Formula, Symmetry, System, Functional, Median free path (heat carriers) [nm], Median speed (heat carriers) [km/s], Median lifetime (heat carriers) [ps]
ScSbO4, P21/c, at 300 K, r²SCAN, 71, 4.1, 15
CuAu-I-type MnPd, -, 300 K, r²SCAN, 14, 2.2, 7.1